DFT results

Pt3RhSi4Zr2 in P-4m2 by DFT (r2SCAN) -> EFG tensor eigenvalue Vzz for Zr 4.29 ×10²¹ V/m², ηQ(Zr) 0.12, Zr NQCC (absolute value) 18.2 MHz, highest ν_NQR(Zr) 5.46 MHz, EFG tensor eigenvalue Vzz for Rh -5.19 ×10²¹ V/m², ηQ(Rh) 0.00
Fe4P2Sc in P4_2/mnm by DFT (r2SCAN) -> EFG tensor eigenvalue Vzz for P -0.37 ×10²¹ V/m², ηQ(P) 0.39
HfK3S3 in C2/m by r2SCAN+rVV10 -> EFG tensor eigenvalue Vzz for Hf -14.3 ×10²¹ V/m², ηQ(Hf) 0.08, Hf NQCC (absolute value) 1164 MHz, highest ν_NQR(Hf) 249 MHz
Bi2Ca5Sb2 in Cmce by r2SCAN+rVV10 -> EFG tensor eigenvalue Vzz for Bi -4.87 ×10²¹ V/m², ηQ(Bi) 0.96, Bi NQCC (absolute value) 49.7 MHz, highest ν_NQR(Bi) 7.63 MHz, EFG tensor eigenvalue Vzz for Sb 46.4 ×10²¹ V/m², ηQ(Sb) 0.06
GeMg2Rh4Ti in P4/mmm by DFT (r2SCAN) -> EFG tensor eigenvalue Vzz for Ge 0.00 ×10²¹ V/m²
Bi3W2SbO12 in P1 by DFT (r2SCAN) -> EFG tensor eigenvalue Vzz for Sb -37.9 ×10²¹ V/m², ηQ(Sb) 0.27, Sb NQCC (absolute value) 498 MHz, highest ν_NQR(Sb) 147 MHz
Pd6SnTa in P4/mmm by DFT (r2SCAN) -> EFG tensor eigenvalue Vzz for Ta -1.47 ×10²¹ V/m², ηQ(Ta) 0.00, Ta NQCC (absolute value) 113 MHz, highest ν_NQR(Ta) 24.2 MHz
CO7SiYb2 in P-1 by DFT (r2SCAN) -> EFG tensor eigenvalue Vzz for Si 1.92 ×10²¹ V/m², ηQ(Si) 0.40, EFG tensor eigenvalue Vzz for C 3.08 ×10²¹ V/m², ηQ(C) 0.11